Simulation summary

Hf2Zr2NbN5 (R3m) by PBE → N(E) within ~0.4 eV of E_F 0.341 states/eV per atom
BiRuO3 (R3c) by PBEsol (remark: doubtful) → N(E) within ~0.4 eV of E_F 0.577 states/eV per atom